Simulation summary

Formula & Space group & Method & Result \\
\hline
Hf3C2Sb2 & P-3m1 & DFT (r2SCAN) & ρ_calc 9.76 g cm⁻³; E_coh 6.45 eV per atom; DOS at the Fermi level 0.169 per eV per atom \\
N2 Po1 Zr2 & P2_1/c, #14 & DFT (r2SCAN) & volume 19.1 Å3/atom \\
In14 O24 Sr1 Tc1 & P-1, #2 & DFT (r2SCAN) & bulk elastic modulus 163 GPa \\
Os1 Ta2 (116) & I4/mmm, #139 & DFT (r2SCAN) & work function φ 4.14 eV \\